- Pt3AuZn2 (space group P4/mmm), (110) surface, 4.0 Å film: r2SCAN meta-GGA density of states N(E) averaged over approximately E_F ± 0.2 eV 0.472 states/eV per atom
- Fe₇Ni (space group P4/mmm): vdW-DF2 magnetic moment per atom 2.27 μB/atom
- SrLa2Cu6, (10-10) film, about 13 Å thick ({11-20} on the underlying hexagonal axes): HISS computed energy gap 0.00 eV
- MnP-type PdGe (1 1 0) surface (space group Pnma), 9.1 Å film: PET-OMAD-S (machine-learned potential) specific surface energy 1.30 J m⁻²
- InGa₃Te₂Se₂ (space group R3m), neutral Se vacancy defect (site 1 of 2), 32-atom cell: r²SCAN+D3(BJ) mean radial displacement of the defect's first coordination shell (positive outward) 0.770 Å, maximum host-atom displacement 0.787 Å
- Y₄SeS₇ (space group P1): DFT (PBEsol) formation energy per atom -1.78 eV atom⁻¹
- Co₂Pd₂Ni₃ (0 1 0) surface (space group Imm2), 8.8 Å film: r2SCAN meta-GGA magnetic moment per atom 1.02 μB/atom
- In₄GaP₂Sb₃ (space group P1), neutral In vacancy defect (site 2 of 4), 30-atom cell: HSE06 hybrid DFT computed largest eigenvalue gap in the neighborhood of the Fermi level 0.516 eV, computed ε(lowest unoccupied) − ε(highest occupied) 0.000 eV
- YInSnBr₆ (112̄0) surface (space group P312), 14.8 Å film: SOGGA EA 3.20 eV
- GaAl₆Sb₇ (space group R3m), neutral Al vacancy defect (site 5 of 6), 42-atom cell: GAM largest single-site spin moment (m_max) 0.100 Bohr magnetons
- CsNa2Bi (space group P-3m1): r2SCAN meta-GGA formation energy per atom -0.51 eV atom⁻¹
- La₈SbP₃Te₄ (space group R3̄m), As substituting for P, 1 in 6: r2SCAN meta-GGA energy of substitution -0.01 eV
- Ta₄GaSe₄S₄ (space group F4̄3m): r2SCAN meta-GGA ρ 7.486 g/cc, mean nearest-neighbour distance 2.406 Å, length of lattice vector a 10.32 Å, average Se nearest-neighbor distance 2.403 Å
- Ba2Se3 (space group Cmc21), Ca substituting for Ba, 1 in 12: r2SCAN meta-GGA energy of substitution 0.61 eV
- MgSiSbAs (space group I2₁2₁2₁): HSE06 hybrid DFT length of lattice vector a 6.073 Å, b lattice parameter 6.218 Å, lattice parameter c 11.25 Å, ρ 3.895 g/cc, mean nearest-neighbour distance 2.498 Å, average distance from Mg to its 4 nearest neighbors 2.724 Å
- V₄N₂PAs (space group P6̄m2), O substituting for N, 1 in 8: DFT (PBEsol) energy of substitution -0.41 eV
- InMnGaF₆ (112̄0) surface (space group P312), 10.9 Å film: r²SCAN+rVV10 (remark: doubtful: it includes the strain energy of another functional's geometry) specific surface energy 0.47 J m⁻²
- Y8C4Bi (space group C2/m), (110) surface, 6.9 Å film: r2SCAN meta-GGA IP 2.93 eV
- La₃Ni₂N₃P₂ (1 0 0) surface (space group I4/mmm), 7.5 Å film: vdW-DF3-opt2 (remark: doubtful: it includes the strain energy of another functional's geometry) specific surface energy 1.62 J m⁻²
- La₃SnO (space group R3̄m), Cl substituting for O, 1 in 7: TM (remark: doubtful: it includes the strain energy of another functional's geometry) energy of substitution 3.90 eV
- Ta₃W₅C₃N₅ (space group Pm), neutral N vacancy defect (site 1 of 5), 32-atom cell, from the pure elements: DFT (PBEsol) ΔE_f 1.64 eV
- ScPtGe (0 0 1) surface (space group Pnma), 3.7 Å film: PET-OMat-S (machine-learned potential) specific surface energy 1.32 J m⁻²
- ScHfAg₄ (space group P4/mmm): r2SCAN meta-GGA formation energy per atom -0.15 eV atom⁻¹
- CoAg2Al2 (space group I4mm), (100) surface, 11.8 Å film: r2SCAN meta-GGA work function 4.20 eV